Computed values

At the r²SCAN level, the (0001) surface of Sc7P3 in P63mc (ending in half a plane of Sc over Sc) shows a work function of 3.36 eV.
At the r²SCAN level, the (001) Co7 Ni3 surface in Amm2, no. 38 (CoNi termination above CoNi and 2 Co) shows a work function of 4.64 eV.
According to r²SCAN, the (101) Bi2 F2 O1 Sr2 Ti2 surface in I4/mmm, no. 139 (F termination above Sr and Sr) has a work function of 1.65 eV.
At the r²SCAN level, the (11-20) B4 Ir3 Sc1 surface in P63/m, no. 176 (Sc2B2 termination above B) shows a work function of 3.52 eV.
At the r²SCAN level, the (011) Cr1 Cu1 Mn1 O4 surface in Imma, no. 74 (Mn termination above Cu) shows a work function of 2.67 eV.
According to r²SCAN, the (001) Ge3 La1 Rh1 surface in I4mm, no. 107 (Rh termination above 2 Ge) has a work function of 4.58 eV.
At the r²SCAN level, the (10-10) Bi1 In1 O2 surface in P63/mmc, no. 194 (BiO2 termination above 2 In) shows a work function of 3.82 eV.
According to r²SCAN, the (001) Al2 Ge1 Hf1 surface in I4/mmm, no. 139 (HfGe termination above 2 Al) has a work function of 4.05 eV.
At the r²SCAN level, the (101) B2 Co2 La3 N3 surface in I4/mmm, no. 139 (La termination above N and La) shows a work function of 1.81 eV.
At the r²SCAN level, the (100) C1 Cr2 Mo1 surface in Cmcm, no. 63 (C1 Cr2 Mo1 termination above C1 Cr2 Mo1) shows a work function of 4.09 eV.
According to r²SCAN, the (210) Co1 P1 W1 surface in Pnma, no. 62 (P termination above W) has a work function of 4.62 eV.
At the r²SCAN level, the (100) surface of Sr3YMg4 in P4/mmm (ending in Sr3Y over 4 Mg) shows a work function of 2.70 eV.
At the r²SCAN level, the (110) Fe4 Nb1 Ru1 surface in F-43m, no. 216 (half a layer of Fe termination above NbFe2Ru) shows a work function of 4.06 eV.
At the r²SCAN level, the (111) C1 N7 Ti8 surface in Fm-3m, no. 225 (half a layer of Ti termination above CN3) shows a work function of 3.49 eV.
At the r²SCAN level, the (10-11) surface of Sc4PdAgZn2 in R-3m (ending in Ag over Sc) shows a work function of 3.60 eV.
According to r²SCAN, the (001) surface of Sr2InAl3 in Cm (ending in Sr over Al) has a work function of 2.72 eV.